r2SCAN+rVV10 run on CuLaSiTe₄ (space group P3₂, trigonal) finished: density ρ = 5.80 g/cm^3, ΔE vs. competing phases = 73 meV per atom, cohesive energy Ec = 4.00 eV/atom
r2SCAN+rVV10 run on CrCs₈FN₉O₅ (space group P1, triclinic) finished: density ρ = 3.99 g/cm^3, cohesive energy Ec = 3.99 eV/atom
r2SCAN+rVV10 run on CCo (space group P3̄m1, trigonal) finished: density ρ = 6.55 g/cm^3, ΔE vs. competing phases = 187 meV per atom, cohesive energy Ec = 6.16 eV/atom, N(EF) = 0.41 per eV per atom
r2SCAN+rVV10 run on Ta₂Te₅ (space group Pnma, orthorhombic) finished: density ρ = 8.56 g/cm^3, ΔE vs. competing phases = 17 meV per atom, cohesive energy Ec = 4.54 eV/atom, N(EF) = 0.21 per eV per atom
DFT (r2SCAN) run on Au2Al3Si5 (space group Cmcm) finished: density ρ = 5.24 g/cm^3, ΔE vs. competing phases = 85 meV per atom, cohesive energy Ec = 4.24 eV/atom, N(EF) = 0.19 per eV per atom
DFT (r2SCAN) run on YMn₂Cm₂O₄NCl₂ (space group P4̄m2, tetragonal) finished: density ρ = 6.96 g/cm^3, ΔE vs. competing phases = 188 meV per atom, cohesive energy Ec = 5.61 eV/atom
DFT (r2SCAN) run on rhombohedral perovskite CsGeI₃ finished: density ρ = 4.37 g/cm^3, ΔE vs. competing phases = -19 meV per atom, cohesive energy Ec = 2.60 eV/atom
DFT (r2SCAN) run on CCr₃Zn₃ (space group Fd3̄m, cubic) finished: density ρ = 7.15 g/cm^3, ΔE vs. competing phases = 98 meV per atom, cohesive energy Ec = 3.19 eV/atom, N(EF) = 0.23 per eV per atom
DFT (r2SCAN) run on LaYMo2N6 (space group P1) finished: density ρ = 5.08 g/cm^3, ΔE vs. competing phases = 29 meV per atom, cohesive energy Ec = 5.88 eV/atom
DFT (r2SCAN) run on YRhTiO5 (space group Pbam) finished: density ρ = 5.70 g/cm^3, ΔE vs. competing phases = 14 meV per atom, cohesive energy Ec = 6.33 eV/atom
r2SCAN+U run on Ba₄Mo₂O₁₂Tc (space group R3̄m, rhombohedral) finished: density ρ = 6.25 g/cm^3, ΔE vs. competing phases = 47 meV per atom
r2SCAN+rVV10 run on Ba₂Bi₃Cs₃Sr (space group Amm2, orthorhombic) finished: density ρ = 5.41 g/cm^3, ΔE vs. competing phases = 102 meV per atom, cohesive energy Ec = 2.64 eV/atom